DFT results

r²SCAN ΔSCF on r²SCAN+rVV10 geometries gives a surface O atom (bonded to H and Zn, and to Si of the adsorbate; donating an H bond to O; 0.6 Å above the adsorbate-free surface's top heavy atom) beside intact adsorbed trisilylamine on hydroxylated wurtzite ZnO(0001), with 5.6 bridging OH per nm² (coverage 0.92 per nm²) (remark: its lab check passed, but had no case like this; the slab has an unscreened polarization field; at best metastable, as a reacted form is lower; a bond of the surface opens) an O 1s final-state shift vs. the substrate line of 1.12 eV.